Calculated properties

Ba2NiOsO6 (space group Fm-3m) | r2SCAN+U | theoretical band gap 0.00 eV
Sc0.2In1.8Si2O7 (space group No. 12), configurationally random alloy | HSE | theoretical band gap 4.89 eV
Br6Ga2Hf (space group No. 162) | r2SCAN+rVV10 | theoretical band gap 2.37 eV
NiFeGeO4 (space group No. 227), configurationally random alloy | HSE | theoretical band gap 1.93 eV
CrGa4 (space group No. 229) | r²SCAN | theoretical band gap 0.00 eV
Ni0.333Cu0.667Nb2O6 (space group No. 60), configurationally random alloy | HSE | theoretical band gap 3.41 eV
In5.333Sc0.667WO12 (space group No. 148), configurationally random alloy | HSE | theoretical band gap 3.93 eV
Sc2Te1.875Se1.125 (space group Fddd), random alloy | HSE | theoretical band gap 0.79 eV